With HSE06+D3(BJ), we obtain for monoclinic TiSnS$_{3}$Se (space group Cm, monoclinic) (remark: doubtful: it includes the strain energy of another functional's geometry) a ΔE$_{f}$ of -0.95 eV atom⁻¹.